{"compound": "Ba2AsTaO6", "space_group": "Fm-3m", "method": "r²SCAN", "direction-averaged hole mass mh (harmonic mean) [m0]": 0.324}
{"compound": "alpha-calcium difluoride", "method": "PET-OMAD-S (machine-learned potential)", "polycrystalline longitudinal sound velocity [km s⁻¹]": 6.570, "shear sound speed (polycrystalline) [km s⁻¹]": 3.651, "Debye temperature derived from elastic moduli [K]": 511.4, "lab value": "longitudinal speed of sound = 6800 m/s, transverse speed of sound = 3.62 km/s (fluorite, isotropic polycrystal average), Debye temperature = 474 K (from Debye-type fit to thermal expansion)"}
{"compound": "BaScS2F", "space_group": "P4/mmm", "method": "mTASK", "conduction-band effective mass [m0]": 0.45}
{"compound": "SrZn2GaSi", "space_group": "I4mm", "method": "r²SCAN", "atomic volume [Å³ per atom]": 19.4}